Simulation summary

[r²SCAN] BiTl(110) (space group F-43m), 14.5-Å-thick slab (remark: doubtful: the cells may differ in a second way, such as a distortion that only some of them made, so their differences needn't come from the stated change): DOS within ~0.2 eV of E_F = 0.146 states/eV per atom
[GGA-PBE] W (space group Im-3m), (111) surface, 7.4 Å film: DOS within ~0.2 eV of E_F = 0.908 states/eV per atom
[GGA-PBEsol] LiCu2Cd (space group P63/mmc), (10-10) surface, 3.7 Å film: DOS within ~0.2 eV of E_F = 0.289 states/eV per atom
[RPBE] D019 Co3Nb(0001), 6.2-Å-thick slab: DOS within ~0.2 eV of E_F = 1.850 states/eV per atom